First-principles data

CaBa$_{3}$Ge$_{2}$O$_{9}$ (space group P$\bar{3}$m1) / r2SCAN / volume per atom: 13.7 Å^3/atom
Pb$_{4}$MgSSe$_{4}$ (space group I4/m), at 6 GPa / AM05 / conduction-band effective mass: 0.19 m_e